First-principles data

compound	space group	theory	result
Ca₇InN₄	Pbam	r2SCAN	PDOS(EF) of calcium 3d orbitals per eV per atom of Ca 0.046; PDOS(EF) of indium 5s orbitals per eV per atom of In 0.058; PDOS(EF) of indium 5p orbitals per eV per atom of In 0.71; PDOS(EF) of nitrogen 2p orbitals per eV per atom of N 0.037
V₆RuGe	Pm3̄	r2SCAN	position of the reflectivity dip 400 nm; R_min at the reflectivity dip 55 %
SrIr₄Si₂	P4₂/mnm	r2SCAN	calculated SOC-corrected band gap 0.00 eV
Y₂CuAuO₄	P6̄m2	r2SCAN shifted to the HSE06 gap	index of refraction at 589 nm for light polarized perpendicular to the c-axis 2.30; refractive index nc at 589 nm 2.12